Q: What does r²SCAN+rVV10 give for Nb4/Al(111) (most stable horizontal arrangement)?
A: The closest Nb···Nb contact within the cluster is 2.31 angstrom, the shortest bond length to surface Al is 2.61 angstrom, the net spin magnetisation of the cluster by Hirshfeld partitioning is 0.4 μ_B and the cluster/support interaction energy with the isolated cluster kept at its adsorbed geometry (positive for attraction) is 9.94 eV.

Q: What does r²SCAN+rVV10 give for a 2-atom Nb cluster on monolayer 1T-PtSe2 (lowest flat-lying form) (remark: the program warned about an electronic state; the flat form isn't level)?
A: The closest Nb···Nb contact within the cluster is 2.15 angstrom, the shortest bond length to surface Se is 2.51 angstrom, the Q_Bader of the cluster is 1.08 e, the net spin magnetisation of the cluster by Hirshfeld partitioning is 1.4 μ_B and the cluster/support interaction energy with the isolated cluster kept at its adsorbed geometry (positive for attraction) is 3.36 eV.